We ran rev-vdW-DF2 on HCHO(ads) on RhAl(110) with Al/Rh termination and found that its shortest C-Rh distance (adsorbate C, surface Rh) is 2.14 Å, its shortest O-Al distance (adsorbate O, surface Al) is 1.84 Å, its shortest O-Rh distance (adsorbate O, surface Rh) is 2.31 Å, its d(C–H) in the adsorbate is 1.10 Å and its d(C–O) in the adsorbate is 1.42 Å.
When an antipolar o-HfO₂ (011) film (Pbca, freestanding, 5 cation layers thick) (indexing cell: 10.0 × 5.2 × 5.0 Å, adsorbates: none) is calculated with r2SCAN+rVV10 (remark: not checked against measurements; it may have no barrier to the lower form; only metastable), the surface stress f along the 7.25 Å cell axis (f > 0 for tension) is 7.01 N/m, the in-plane surface stress normal to the 7.25 Å lattice vector (positive = tensile) is 0.79 N/m and the absolute shear surface stress along the 7.25 Å lattice vector is 0.01 N/m.